DFT results

formula & space group & case & method & result \\
\hline
PbHfS$_{3}$ & Pm-3m & - & RPA@r2SCAN & E$_{f}$ -1.2 eV atom⁻¹ \\
Cs$_{2}$PbClI$_{3}$ & Immm & - & PET-OMat-S (machine-learned potential) & volume per atom 52 Å3/atom \\
C$_{3}$H$_{9}$Br$_{2}$IS & C2/c & pressurized to 4 GPa & HSE06 hybrid DFT & ΔV/V -28.62 % \\
Cs$_{5}$AuO$_{2}$Te & P4/mmm & +1.5% uniaxial deformation along [001], cell otherwise fixed & revTPSS & median energy of optical excitations 5.669 eV \\
SnGe$_{3}$Se$_{3}$Te & Amm2 & +1% (100) biaxial strain & HSE06+BSE & median energy of optical excitations 1.795 eV \\
Ag$_{2}$PbSSe$_{2}$ & Cmc2$_{1}$ & cell parameters taken from Ag$_{2}$SnSSe$_{2}$ & r2SCAN meta-GGA & D(E) averaged from about 0.4 eV below to about 0.4 eV above E$_{F}$ 0.285 states/eV per atom \\
Ir$_{5}$CoAl$_{4}$ & P4/mmm & - & MACE-MPA-0 (machine-learned potential) & volume per atom 14 Å3/atom \\
BaAlGeH & P3m1 & +0.5% uniaxial strain along [0001] & DFT (PBEsol) & lowest Γ-point phonon frequency excluding acoustic modes (imaginary reported as negative) 108.6 cm-1 \\
SrPbHf$_{2}$O$_{6}$ & Imm2 & - & HSE06 hybrid DFT & median energy of optical excitations 8.418 eV \\
dimorphite (tetraarsenic trisulfide) & - & +0.5% (001) biaxial strain & DD-r2SCANH & computed minimum direct band gap 3.579 eV \\
MgB2GeO6 & R-3 & at 2 GPa & HSE06 hybrid DFT & volume per atom 9 Å3/atom \\
Ni3Al5 & C2/m & - & r2SCAN meta-GGA & D(E) averaged from about 0.2 eV below to about 0.2 eV above E$_{F}$ 0.295 states/eV per atom \\